Calculated properties

- a-MgSiO3 on a 4H-SiC substrate: r²SCAN with hybrid band edges (remark: a learned potential made the glass) hole barrier 2.81 eV
- TaTc on an a-Al2O3 substrate: r²SCAN with HSE06 band edges (remark: a learned potential made the glass; doubtful) hole barrier 4.27 eV
- Hf on an a-Al2O3 substrate: r²SCAN with HSE06 band edges (remark: a learned potential made the glass; doubtful) hole barrier 4.83 eV
- IrY on amorphous Al2O3: r²SCAN with HSE06 band edges (remark: a learned potential made the glass; doubtful) hole barrier 4.86 eV
- Al3Sc on an a-HfO2 substrate: r²SCAN with HSE06 band edges (remark: a learned potential made the glass; doubtful) hole barrier 4.42 eV
- amorphous Sc0.7Si0.3O1.65 on GaN: r²SCAN with hybrid band edges (remark: a learned potential made the glass) hole barrier 0.923 eV
- rhombohedral Bi2Se3 (0001) covered by hexagonal Ti2InN (0001): r²SCAN+rVV10 with HSE06 band edges (remark: this method failed a lab check: a barrier's change between two metals on one substrate) hole barrier -0.146 eV
- IrTl on an a-Al2O3 substrate: r²SCAN with HSE06 band edges (remark: a learned potential made the glass; doubtful) hole barrier 4.32 eV
- NiV on amorphous Al2O3: r²SCAN with HSE06 band edges (remark: a learned potential made the glass; doubtful) hole barrier 4.09 eV
- GaIr on an a-SiO2 substrate: r²SCAN with HSE06 band edges (remark: a learned potential made the glass; doubtful) hole barrier 4.99 eV
- Fe3Hf on an a-HfO2 substrate: r²SCAN with HSE06 band edges (remark: a learned potential made the glass; doubtful) hole barrier 4.18 eV
- R-3m Sb(0001) on R3m Sb2TeSe2(0001): r²SCAN+rVV10 with HSE06 band edges (remark: this method failed a lab check: a barrier's change between two metals on one substrate) hole barrier 0.661 eV
- AuMg on an a-ZrO2 substrate: r²SCAN with HSE06 band edges (remark: a learned potential made the glass; doubtful) hole barrier 4.30 eV
- TaSi3 on an a-Al2O3 substrate: r²SCAN with HSE06 band edges (remark: a learned potential made the glass; doubtful) hole barrier 4.22 eV
- a-Nd0.8Sc0.2O1.09N0.27 on a GaN substrate: r²SCAN with hybrid band edges (remark: a learned potential made the glass; 4f levels left out) hole barrier -0.491 eV
- Ba3Nb on an a-HfSiO4 substrate: r²SCAN with HSE06 band edges (remark: a learned potential made the glass; doubtful) hole barrier 5.12 eV
- PdV on amorphous Al2O3: r²SCAN with HSE06 band edges (remark: a learned potential made the glass; doubtful) hole barrier 4.01 eV
- monolayer PbI2 on Ag(111): r²SCAN+rVV10 with HSE06 band edges (remark: this method failed a lab check: a barrier's change between two contacts, against spectra) hole barrier 2.83 eV
- Be3Ir on an a-Al2O3 substrate: r²SCAN with HSE06 band edges (remark: a learned potential made the glass; doubtful) hole barrier 4.67 eV
- amorphous Ca0.8Hf0.2O1.2 on GaN: r²SCAN with hybrid band edges (remark: a learned potential made the glass) hole barrier 0.716 eV
- a-In2O3 on a GaN substrate: r²SCAN with hybrid band edges (remark: a learned potential made the glass) hole barrier 1.08 eV
- CoMo on an a-ZrO2 substrate: r²SCAN with HSE06 band edges (remark: a learned potential made the glass; doubtful) hole barrier 3.79 eV
- Ir on an a-SiO2 substrate: r²SCAN with HSE06 band edges (remark: a learned potential made the glass; doubtful) hole barrier 4.35 eV
- PtTc on an a-HfO2 substrate: r²SCAN with HSE06 band edges (remark: a learned potential made the glass; doubtful) hole barrier 3.27 eV
- Be3Zn on an a-HfO2 substrate: r²SCAN with HSE06 band edges (remark: a learned potential made the glass; doubtful) hole barrier 4.39 eV
- rhombohedral Ge4As2Te7 (0001) covered by cubic TiN (100): r²SCAN+rVV10 with HSE06 band edges (remark: this method failed a lab check: a barrier's change between two metals on one substrate) hole barrier 0.297 eV
- a-Zr0.8Al0.2O1.9 on a GaN substrate: r²SCAN with hybrid band edges (remark: a learned potential made the glass) hole barrier 0.987 eV
- Cu3Tc on amorphous ZrO2: r²SCAN with HSE06 band edges (remark: a learned potential made the glass; doubtful) hole barrier 3.81 eV
- a-AlO1.09N0.27 on a GaN substrate: r²SCAN with hybrid band edges (remark: a learned potential made the glass) hole barrier 0.592 eV
- cubic PoO2 (110) covered by fcc Pt (110): r²SCAN+rVV10 with HSE06 band edges (remark: this method failed a lab check: a barrier's change between two metals on one substrate) hole barrier 2.02 eV
- Ta3Pt on an a-ZrO2 substrate: r²SCAN with HSE06 band edges (remark: a learned potential made the glass; doubtful) hole barrier 4.00 eV
- Cu3Mg on an a-ZrO2 substrate: r²SCAN with HSE06 band edges (remark: a learned potential made the glass; doubtful) hole barrier 4.32 eV